Calculated properties

Within transition-state theory on optB88-vdW//r2SCAN+rVV10, the reaction BuSH → SBu* + H* (by S-H scission; BuSH = butanethiol) on monoclinic HfO2(-111) hydroxylated to 2.3 OH/nm² at terminal sites and 2.3 OH/nm² at bridging sites (A = 1.31 nm², P = 10 Pa) (remark: r2SCAN+rVV10 missed its lab check on sticking probabilities; the product can fall back, so it assumes a further step that takes 1 s; with estimated vibrations) is found to have a lg(r_net / s⁻¹) per site, competing pathways excluded, T = 150 °C of -1.6, a lg(r_net / s⁻¹) per site, competing pathways excluded, T = 250 °C of -3.7, a lg(r_net / s⁻¹) per site, competing pathways excluded, T = 350 °C of -5.4 and a lg(r_net / s⁻¹) per site, competing pathways excluded, T = 450 °C of -6.6.